Computed values

Crystal	Case	Functional	Remark	Result
Ge2H6 on the (101) face of low-cristobalite SiO2 bearing 4.9 single silanol groups per nm²	molecular adsorption, coverage 0.61 nm⁻²	ωB97M-V//r2SCAN+rVV10	the same calculation in r2SCAN+rVV10 missed its lab check	adsorption energy, negative when adsorption is favourable -0.40 eV
tBuOH adsorbed on bare α-Al2O3(0001)	molecular adsorption, coverage 0.73 nm⁻²	RPBE-D3//r2SCAN+rVV10	-	adsorption energy, negative when adsorption is favourable -1.65 eV
ZnEt2 adsorbed on amorphous HfO2 with 6.7 OH per nm²	molecular adsorption, coverage 0.84 nm⁻²	HSE06-D3//r2SCAN+rVV10	not checked against measurements; one small patch, and a learned potential made the glass	adsorption energy, negative when adsorption is favourable -1.16 eV
N2 adsorption on Si(100)-2×1 with a single H on each atom of every dimer	molecular adsorption, coverage 0.85 nm⁻²	RPBE-D3//r2SCAN+rVV10	not checked against measurements	adsorption energy, negative when adsorption is favourable -0.10 eV
HCOOH* on Mo(110)	-	optB88-vdW//rev-vdW-DF2	the same calculation in rev-vdW-DF2 missed its lab check	surface binding energy of the adsorbate, E_b (negative if bound) -1.72 eV; formation energy (gas-phase references: H2O, CH4, H2) 0.18 eV
W(CO)6 adsorbed on bare Ru(0001)	coverage 0.99 per nm², intact	r2SCAN+rVV10	this method missed its lab check; at best metastable, as a reacted form is lower in r2SCAN+rVV10	adsorption energy, negative when adsorption is favourable -3.93 eV
SiMe2Cl2 adsorbed on β-Si3N4(0001) with 6.0 NH2 and 6.0 NH per nm²	coverage 0.67 per nm², intact	ωB97M-V//r2SCAN+rVV10	not checked against measurements	adsorption energy, negative when adsorption is favourable -0.47 eV